DFT results

According to revPBE, BiZn2 in I41/amd, No. 141 has a density of states within about 0.2 eV of the Fermi level of 0.434 states/eV per atom. According to DFT-PBE, Si4C3Ge in P3m1, No. 156 has a density of states within about 0.2 eV of the Fermi level of 0.218 states/eV per atom. According to vdW-DF-C09, AgSc2SiN4 in P-6m2, No. 187 (remark: doubtful) has a density of states within about 0.2 eV of the Fermi level of 0.171 states/eV per atom. According to DFT-PBE, TiPdAgGa in F-43m has a density of states within about 0.2 eV of the Fermi level of 0.573 states/eV per atom and a mean Fermi velocity of 3.053 10⁵ m/s.